HSE06 ΔSCF on r²SCAN geometries gives an O atom (neighbours Ga at 1.84 Å (which has 5 O), Ga at 1.86 Å (4 O), Ga at 2.06 Å (5 O); 2.51 Å from the defect) at interstitial H (charge -1; as H on metal; nearest metals Ga at 1.6 Å, Ga at 2.6 Å, Ga at 3.1 Å, Ga at 3.2 Å and Ga at 3.3 Å) in amorphous In-Ga-O with In:Ga = 1:5 (remark: not checked against measurements; a learned potential made the glass; usually not the lowest form at this charge; without the cell's charged background, about 0.2 eV higher per unit of positive charge) an O 1s BE shift vs. mean O BE of the defect-free film of -0.17 eV. r²SCAN ΔSCF on r²SCAN+rVV10 geometries predicts that an O atom (bonded to O, and to Ga of the surface) of intact adsorbed O3 on amorphous InGaZnO4 with 6.9 OH per nm² (coverage 0.86 per nm²) (remark: not checked against measurements; one small patch, and a learned potential made the glass; the surface is metastable, as it has a lower form; a bond of the surface opens) has an O 1s binding energy shift relative to O bonded to O in gas-phase O3 of -5.18 eV, an initial-state component of the O 1s binding-energy shift with respect to O bonded to one other O in the free O3 molecule of -2.74 eV and a core-hole screening component of the O 1s XPS shift relative to O-bonded O in gaseous O3 of -2.44 eV. r²SCAN ΔSCF on HSE06 geometries predicts that an O atom (bonded to 1 H at 0.99 Å, 1 Ga at 1.90 Å and 1 Zn at 1.99 Å; bonded to the added H; 2.2 Å into the amorphous InGaZnO4 from the interface) at a Ga vacancy with added 2 H (charge +1; 2.0 Å into the amorphous InGaZnO4 from the interface) in a stack of amorphous Al2O3 on amorphous InGaZnO4 (remark: atoms' shifts narrowly missed their lab check; one small model of the interface; includes a wider rearrangement of the stack; a lower structure may be missing) has a ΔEB(O 1s) relative to the same atom in the defect-free system of 1.87 eV. LAK ΔSCF on r²SCAN geometries gives an O atom (neighbours Ga at 1.89 Å (which has 3 O), Zn at 1.93 Å (4 O), In at 2.11 Å (5 O); 3.18 Å from the defect) at an O vacancy (charge 0; the missing O was bonded to 2 In, 1 Ga and 1 Zn; nearest metals Zn at 1.7 Å, Ga at 1.7 Å, In at 2.6 Å, In at 3.0 Å and In at 3.7 Å) in amorphous 3:2:1 indium-gallium-zinc oxide (remark: not checked against measurements; a learned potential made the glass) an O 1s BE shift vs. mean O BE of the defect-free film of -0.61 eV. LAK ΔSCF on r²SCAN geometries gives an O atom (of a hydroxyl; neighbours In at 2.15 Å (which has 5 O), In at 2.17 Å (6 O), In at 2.35 Å (5 O); H at 0.986 Å; 0.99 Å from the defect) at interstitial H (charge -1; as a hydroxyl; nearest metals In at 2.4 Å, In at 2.5 Å, In at 2.6 Å, In at 2.7 Å and In at 2.9 Å) in amorphous In-Ga-Zn oxide (In:Ga:Zn = 10:1:1) (remark: a learned potential made the glass; the structure isn't a minimum in HSE06; it may ionize in a larger cell; metals trap two of the electrons, and in HSE06 such forms are almost never as stable as charge +1; includes a lasting rearrangement of the glass; without the cell's charged background, about 0.2 eV higher per unit of positive charge) an O 1s BE shift vs. mean O BE of the defect-free film of 1.60 eV. LAK ΔSCF on r²SCAN geometries gives an O atom (neighbours Ga at 1.82 Å (which has 4 O), Zn at 1.85 Å (4 O), In at 2.22 Å (4 O); 3.37 Å from the defect) at an O vacancy (charge 0; the missing O was bonded to 3 In and 1 Ga; nearest metals Ga at 1.5 Å, In at 1.8 Å, In at 2.3 Å, In at 2.8 Å and In at 3.8 Å) in amorphous 4:1:1 indium-gallium-zinc oxide (remark: not checked against measurements; a learned potential made the glass) an O 1s BE shift vs. mean O BE of the defect-free film of 0.16 eV. r²SCAN ΔSCF on r²SCAN+rVV10 geometries gives an O atom (in C3H9HfO3; bonded to C and Hf; accepting an H bond from O; one of 3 alike) of the adsorbed product of the step O-H* + Hf(OMe)4 → O-Hf(OMe)3* + MeOH on α-cristobalite SiO2(101) slab with single (Q3) silanols at a coverage of 4.9 nm⁻² (coverage 0.61 per nm²) (remark: not checked against measurements; the product may have lower forms) an O 1s core-level shift (CLS) from the O with bonded neighbors C and Hf in an isolated Hf(OMe)4 molecule of 0.31 eV, an initial-state part of the O 1s shift (relative to O bonded to C and Hf in gaseous Hf(OMe)4) of 0.98 eV and a final-state (screening) part of the O 1s shift (relative to O bonded to C and Hf in gaseous Hf(OMe)4) of -0.67 eV. r²SCAN ΔSCF gives an O atom (neighbours Zn at 1.88 Å (which has 3 O), Zn at 1.93 Å (5 O), Zn at 1.94 Å (4 O); 3.32 Å from the defect) at an O vacancy (charge 0; the missing O was bonded to 2 In and 2 Zn; nearest metals Zn at 1.7 Å, In at 2.0 Å, In at 2.1 Å, Zn at 2.4 Å and In at 3.2 Å) in amorphous 1:1:2 indium-gallium-zinc oxide (remark: not checked against measurements; a learned potential made the glass) an O 1s BE shift vs. mean O BE of the defect-free film of -1.13 eV. r²SCAN ΔSCF predicts that the Al_In–Si_In center in cubic diindium trioxide (charge +1, on the In site with 6 O at 2.18 Å and the In site with 6 O at 2.13 to 2.23 Å, atom: O with 1 Si at 1.69 Å and 2 In at 2.36 to 2.47 Å, 1.7 Å from the defect) (remark: such values missed their lab check) has a ΔEB(O 1s) relative to the perfect crystal of 0.78 eV, an initial-state contribution to the O 1s core-level shift relative to the perfect crystal of 0.44 eV and a core-hole screening component of the oxygen 1s XPS chemical shift vs. the defect-free crystal of 0.34 eV. HSE06 ΔSCF on r²SCAN geometries gives an O atom (neighbours Ga at 1.84 Å (which has 4 O), Ga at 1.86 Å (4 O), Ga at 1.91 Å (5 O)) in Ga2O3 in the amorphous phase (defect-free, quenched sample 1) (remark: not checked against measurements; a learned potential made the glass) an O 1s BE shift vs. mean O BE of the defect-free film of -0.13 eV. r²SCAN ΔSCF gives an O atom (neighbours Zn at 1.91 Å (which has 4 O), In at 2.15 Å (5 O), In at 2.19 Å (6 O), In at 2.20 Å (6 O)) in amorphous In-Zn-O with In:Zn = 1:1 (defect-free, quenched sample 3) (remark: not checked against measurements; a learned potential made the glass) an O 1s BE shift vs. mean O BE of the defect-free film of 0.22 eV. HSE06 ΔSCF on r²SCAN geometries gives the O atom (of those within 4 Å) whose 1s level changes most at an O vacancy holding one H (charge -1; with two electrons trapped on metals) in amorphous 2:1:2 indium-gallium-zinc oxide (remark: not checked against measurements; a learned potential made the glass; without the cell's charged background, about 0.2 eV higher per unit of positive charge; most sites may ionize in a larger cell; some sites aren't minima in HSE06; some sites include a lasting rearrangement of the glass; most sites are probably less stable than at charge +1) an O 1s core-level shift (CLS) averaged over 10 sites and referenced to the mean O binding energy in the defect-free film of -0.21 eV, a lowest of 10 site-resolved oxygen 1s binding-energy shifts, with the oxygen mean in the defect-free film taken as zero of -0.93 eV and an O 1s chemical shift with respect to the average O 1s binding energy in the defect-free film, highest of 10 sites of 0.64 eV.